{"formula": "ScGe2GaTe5", "sg": "P3m1", "xc": "MS2", "density of states within about 0.2 eV of the Fermi energy [states/eV per atom]": 0.325}
{"formula": "Ba₂SrScO₆", "sg": "Fm3̄m, cubic", "xc": "revTPSS", "density of states within about 0.2 eV of the Fermi energy [states/eV per atom]": 1.599}
{"formula": "Cu₃AsSe₄", "sg": "P4̄3m, cubic", "case": "-1% axial strain in the [001] direction", "xc": "DFT (PBEsol)", "density of states within about 0.2 eV of the Fermi energy [states/eV per atom]": 0.414, "E_strained − E_unstrained [meV/atom]": 0.262, "applied uniaxial stress (σ > 0 for tension) [GPa]": -0.380}
{"formula": "YPd₅Al₄", "sg": "P4/mmm, tetragonal", "case": "-1.5% axial strain in the [100] direction", "xc": "hybrid DFT (HSE06)", "density of states within about 0.2 eV of the Fermi energy [states/eV per atom]": 0.317}
{"formula": "HfNiGe", "sg": "P6̄2m, hexagonal", "xc": "DFT (PBEsol)", "density of states within about 0.2 eV of the Fermi energy [states/eV per atom]": 0.464, "total-energy difference E − E_Pnma [meV/atom]": 54.32}
{"formula": "AgSn", "sg": "P4mm, tetragonal", "xc": "DFT (r2SCAN)", "remark": "doubtful", "density of states within about 0.2 eV of the Fermi energy [states/eV per atom]": 0.305, "relative energy E_rel vs. the CsCl-type polymorph [meV/atom]": -57.88}
{"formula": "Y₄SnSbS₂", "sg": "P2/m, monoclinic", "case": "(010) biaxial strain, ε = -2.4%", "xc": "hybrid DFT (HSE06)", "density of states within about 0.2 eV of the Fermi energy [states/eV per atom]": 0.249, "E_strained − E_unstrained [meV/atom]": 12.98, "mean in-plane stress σ_∥ (positive = tensile) [GPa]": -3.565}
{"formula": "Ti3Mo2C2N3", "sg": "R3m", "case": "at 16 GPa", "xc": "DFT (PBEsol)", "density of states within about 0.2 eV of the Fermi energy [states/eV per atom]": 0.404}
{"formula": "Zr₅Cu₂In", "sg": "I4/mmm, tetragonal", "xc": "LDA (VWN)", "density of states within about 0.2 eV of the Fermi energy [states/eV per atom]": 0.863}
{"formula": "NbCo2Ir", "sg": "Fm-3m", "case": "on the lattice of NbCo2Al", "xc": "AM05+SOC", "density of states within about 0.2 eV of the Fermi energy [states/eV per atom]": 1.911, "maximum site-projected spin moment [μ_B]": 0.926, "largest absolute orbital contribution to an atom's magnetic moment [μ_B]": 0.135}
{"formula": "Co₂ZrSi₂", "sg": "I4/mmm, tetragonal", "case": "+3% biaxial strain in (100), no Poisson relaxation", "xc": "hybrid DFT (HSE06)", "density of states within about 0.2 eV of the Fermi energy [states/eV per atom]": 0.298}
{"formula": "Co4PdCu", "sg": "P-6", "case": "on the lattice of Co4NiCu", "xc": "HSEsol", "density of states within about 0.2 eV of the Fermi energy [states/eV per atom]": 0.400, "spin polarization near the Fermi level [%]": -47.24, "maximum site-projected spin moment [μ_B]": 2.116}
{"formula": "IrMoO5", "sg": "Amm2", "case": "at 6 GPa", "xc": "MS-B86bl", "density of states within about 0.2 eV of the Fermi energy [states/eV per atom]": 0.239}
{"formula": "Ru₃Co₂Al₅", "sg": "R3̄m, rhombohedral", "case": "under 3 GPa pressure", "xc": "DFT (PBEsol)", "density of states within about 0.2 eV of the Fermi energy [states/eV per atom]": 0.658}
{"formula": "ZrGe", "sg": "Pnma, orthorhombic", "case": "(001) biaxial strain, ε = -2.25%", "xc": "DFT (r2SCAN)", "density of states within about 0.2 eV of the Fermi energy [states/eV per atom]": 0.203, "E_strained − E_unstrained [meV/atom]": 17.25, "mean in-plane stress σ_∥ (positive = tensile) [GPa]": -6.808}
{"formula": "Hf₃Nb₃Ge₂Si", "sg": "P6̄2m, hexagonal", "case": "using the Ti₃Nb₃Ge₂Si cell parameters", "xc": "DFT (PBEsol)", "density of states within about 0.2 eV of the Fermi energy [states/eV per atom]": 0.486}